DFT results

DFT-r2SCAN gives grain boundary diffusion of Se along the Σ5 (210)[001] symmetric tilt grain boundary in fcc Ag (remark: this method missed its lab check; may depend on the cell's width) a ΔE<sub>seg</sub> (reference: most stable solute site in bulk Ag, negative = segregation favored) of -0.46 eV.